Computed values

formula  symmetry  case  theory  result
Pd5SnSe2  -  sheet  PBEsol  electron work function 4.8 eV
HfPt2S6  R-3  sheet, 3 layers  r2SCAN+D3(BJ)  E$_{vac}$ − E$_{VBM}$ 6.3 eV